RPBE//rev-vdW-DF2 predicts that Ta(NH2)Cl3(ads) → Ta(NH2)Cl2(ads) + Cl(ads) on ε-TaN(10-11) (N termination) (remark: no saddle was found on the path) has an energy of the proposed path's top above the adsorbed reactant of 0.00 eV. DD-PBE0 on r²SCAN+rVV10 cells gives SiO2, amorphous phase (remark: a learned potential made the glass) a calculated gap with tail states of 10.58 eV. r²SCAN on r²SCAN+rVV10 geometries gives intact adsorbed Mo(C6H6)2 on adsorbate-free Ru (0001) facet (coverage 0.99 × 10¹⁴ cm⁻²) (remark: partly dissociated, with a bond stretched by over 18%; at best metastable, as a reacted form is lower) a work function with the adsorbate of 3.33 eV. r²SCAN with half a core hole gives an O atom (neighbours Ga at 1.86 Å (which has 5 O), Ga at 1.87 Å (3 O), Zn at 1.95 Å (5 O); 3.23 Å from the defect) at an O vacancy (charge 0; the missing O was bonded to 1 In, 2 Ga and 1 Zn; nearest metals Ga at 1.5 Å, Zn at 1.7 Å, Ga at 2.4 Å, In at 2.5 Å and In at 3.5 Å) in amorphous InGaZnO4 quenched at 270 K/ps (1 eV broadening, energies calibrated against the measured ZnO peak) (remark: not checked against measurements; a learned potential made the glass) a peak cross-section of the O K-edge absorption (1st of 2 peaks) of 1.31 Mb and a peak cross-section of the O K-edge absorption (2nd of 2 peaks) of 0.71 Mb. r²SCAN-D4//ωB97X-D3(BJ) gives gaseous Si(CF3)4 (name: tetrakis(trifluoromethyl)silane) (remark: not checked against measurements) a vertical ionization energy of 11.78 eV and an anion vertical detachment energy of 3.23 eV. HSE06 on r²SCAN geometries predicts that an O atom (neighbours Ga at 1.82 Å (which has 3 O), Zn at 1.97 Å (4 O), In at 2.26 Å (6 O); 1.74 Å from the defect) at an O vacancy (charge 0; the missing O was bonded to 1 In, 1 Ga and 1 Zn; nearest metals Ga at 1.4 Å, Zn at 2.0 Å, In at 2.0 Å, In at 3.3 Å and Zn at 3.4 Å) in amorphous In-Ga-Zn-O (In:Ga:Zn = 2:3:1) (remark: such values missed their lab check; a learned potential made the glass) has a quadrupole coupling C_Q of ¹⁷O of 4.59 MHz and a field-gradient asymmetry η of 0.49. r²SCAN ΔSCF on r²SCAN+rVV10 geometries gives a C atom (bonded to 3 H and C; one of 8 alike) of intact adsorbed Ti(OiPr)4 on bare α-Al2O3(0001) (coverage 0.73 per nm²) (remark: its lab check passed, but had no case like this) a core-level C 1s binding energy (from the vacuum level of the adsorbate-free surface, calibrated to one measured line) of 289.95 eV. scalar-relativistic CCSD(T) gives an isolated neutral Rb–Pb atom pair (state: lowest found, energy reference: free atoms) (remark: not checked against measurements) an interaction energy (0.45 Å apart) of 5023.0 eV, an interaction energy (0.5 Å apart) of 3583.3 eV, an interaction energy (0.6 Å apart) of 1961.5 eV, an interaction energy (0.7 Å apart) of 1158.6 eV, an interaction energy (0.8 Å apart) of 707.4 eV and an interaction energy (0.9 Å apart) of 439.7 eV. ωB97M-V//r²SCAN+rVV10 predicts that SiH3(NMe2) adsorbed on bare Si(100), with buckled dimers (p(2×2)) (coverage 0.85 per nm², reacted: split into SiH3 (on Si) and C2H6N (on Si), 1 Si-N bond opened) (remark: the same calculation in r2SCAN+rVV10 missed its lab check; other products may be lower) has a reactive adsorption energy from the gas (negative if exothermic) of -2.60 eV. r²SCAN+rVV10//rev-vdW-DF2 gives the gas-to-solid reaction forming one NbSi2(s) from NbF5(g) and 13/2 SiH3Cl(g), with 5/4 SiF4(g), 13/4 SiH2Cl2(g) and 13/2 H2(g) as by-products (remark: this method missed its lab check, putting depositions too far uphill) an electronic reaction energy of -4.24 eV, a reaction free energy with each gas at 1 bar (200 °C) of -5.76 eV, a reaction free energy with each gas at 1 bar (300 °C) of -6.05 eV and a reaction free energy with each gas at 1 bar (400 °C) of -6.34 eV. DFT (r2SCAN) predicts that W at the Σ5 (210)[001] symmetric tilt grain boundary in bcc Mo (1.13 solute atoms per nm²) (remark: this method missed its lab check; the solute's site lies off the boundary plane) has a segregation energy from its most stable site in bulk Mo (negative if bound) (most stable site) of -0.01 eV. DFT-PBEsol gives Zn-Si co-doped wurtzite AlN with 16.7% Zn and 16.7% Si on the cation sites ((0001) layer biaxially strained by -3%, one quasi-random Al32Zn8Si8N48 structure, one polar domain) (remark: not checked against measurements) a piezoelectric constant e33 of 0.80 C/m², a piezoelectric constant e31 of -0.76 C/m², a piezoelectric constant e15 of -0.55 C/m² and a piezoelectric constant e31,f of a clamped film of -0.97 C/m².